* Al3 Mn1 (Pnma): r²SCAN magnetization M 0.00 Bohr magnetons per atom